Compound & Symmetry & System & Theory & Remark & Result \\
\hline
Al3 Ba1 Zn1 (100) & I-4m2, no. 119 & 8.9 Å thin film & PBEsol & - & electronic DOS in a window of about ±0.2 eV centered on the Fermi energy 0.555 states/eV per atom \\
chalcopyrite CdSnSb$_{2}$ (110) & - & 18.4 Å thin film & SCAN+rVV10 & doubtful: it includes the strain energy of another functional's geometry & surface energy per unit area 0.6 J m-2 \\
Cu1 Rh5 (101) & P4/mmm, no. 123 & 10.4 Å thin film & r2SCAN & - & work function φ 4.7 eV \\
TaW3Mo2N6 & Cm & neutral Mo vacancy (site 1 of 2), 36-atom cell & HSE06 & - & electronic DOS in a window of about ±0.4 eV centered on the Fermi energy 0.304 states/eV per atom \\